| crystal | space group | theory | remark | result |
|---|---|---|---|---|
| monoclinic Hg2WO4 | C2/c | r²SCAN | - | hole effective mass in the heaviest direction 1.17 m_0; separation ΔE between the top valence band and the next lower band at the hole band edge 0.88 eV; minimum energy separation to the next conduction band for states near the CBM 0.05 eV; smallest separation ΔE_min to the next band for near-edge hole states 0.66 eV |
| SrMnAsF | P4/nmm | r²SCAN | or more | hole effective mass in the heaviest direction 50 m_0 |